DFT results

| crystal | space group | case | theory | remark | result |
|---|---|---|---|---|---|
| N in place of one Mo atom 1.7 Å below the Si-terminated hexagonal MoSi2(10-11) surface | - | N relaxes off the site | rev-vdW-DF2 | metastable, as a structure with a displaced host atom lies lower | z(N) − z(top atoms of clean surface) -0.40 Å; deviation of the nitrogen atom from the regular lattice position 1.71 Å; distance between N and the closest Si atom 1.79 Å; Bader charge on N -2.11 e; largest atomic displacement in the host lattice 1.19 Å |
| amorphous InGaZnO4 | - | Zn atom (bonded to 4 O; 2.85 Å from the defect) at an O vacancy (charge +2; the missing O was bonded to 1 Ga and 2 Zn; nearest metals Zn at 2.6 Å, Zn at 2.8 Å, Zn at 2.9 Å, Ga at 2.9 Å and Ga at 3.5 Å) | LAK on r²SCAN geometries | such values missed their lab check; a learned potential made the glass | C_Q (e²qQ/h) of ⁶⁷Zn -23.2 MHz |
| ring opening of adsorbed cyclo[C(CHC)CHCHCHCH] to CHCHCHC(CH)CHC* on Ru(0001) | - | - | rev-vdW-DF2 | - | d<sub>TS</sub>(C–C) of the breaking bond 1.99 Å; modulus of the imaginary harmonic frequency of the transition structure on a rigid slab 428 1/cm; net atomic Bader charges summed over the adsorbate in the transition state -1.10 e; ZPVE correction to the forward barrier height -0.08 eV |
| gas-phase reaction SiHBr3 → SiBr3 + H | - | - | ωB97M-V//PBE0-D3(BJ) | - | bond dissociation enthalpy (BDE) at 298 K 371.3 kJ/mol; ΔG (298 K, 1 bar) 335 kJ/mol; ΔG (500 K, 1 bar) 311 kJ/mol; ΔG (700 K, 1 bar) 285 kJ/mol |
| Mo | Im-3m | Re migration by the vacancy mechanism, path: the lowest for long-range travel, on Mo's site, paired with a vacancy of Mo | RPBE | - | barrier height for migration 1.49 eV |
| bare Si(100) in the p(2×2) buckled-dimer reconstruction | - | Si atom (in SiH3; bonded to 3 H, and to Si of the surface) of reacted SiH4 (split into SiH3 (on Si) and H (on Si)), coverage = 0.85/nm2 | r²SCAN ΔSCF on r²SCAN+rVV10 geometries | not checked against measurements; other products may be lower | Si 2p3/2 binding energy shift relative to Si bonded to 4 H in gas-phase SiH<sub>4</sub> -1.84 eV; Si 2p3/2 BE shift, initial-state part (reference: Si bonded to 4 H in gas-phase SiH<sub>4</sub>) 0.67 eV; Si 2p3/2 final-state shift (screening part only) vs. Si bonded to 4 H in SiH<sub>4</sub>(g) -2.51 eV |
| the reaction Ir(acac)(CO)2* → Ir(CH3C(O)CC(CH3)O)(CO)2* + H* on Ir(111) precovered with 5.0 O per nm² | - | 1.61 nm² cell, acac: acetylacetonate | optB88-vdW//rev-vdW-DF2 | this method puts whole depositions too far uphill | reaction energy with each species adsorbed separately -0.02 eV |
| α-Al<sub>2</sub>O<sub>3</sub> | #167 | interstitial copper atom (Cu<sub>i</sub>), defects of charge +1, no scattering by free electrons or holes, mean over crystal directions | PBEsol (partly with r²SCAN force constants) + T-matrix and Boltzmann transport | the same calculation in r2SCAN missed its lab check on dopants that give free carriers; the defect's scattering is probably a little low; rough, as an atom is too loosely held to be harmonic | κ<sub>ph</sub> (T = 300 K, n<sub>def</sub> = 1 × 10¹⁷ cm⁻³) 36.4 W m-1 K-1; κ<sub>lat</sub>(300 K) at a defect concentration of 1×10¹⁸ cm⁻³ 36.3 W m-1 K-1; lattice thermal conductivity κ<sub>l</sub> (300 K, 1e19 defects/cm³) 35.3 W m-1 K-1; k<sub>ph</sub> (300 K, defect conc. 1e20 cm⁻³) 28.9 W m-1 K-1; 300 K lattice thermal conductivity at a defect density of 1E21 cm-3 15.4 W m-1 K-1 |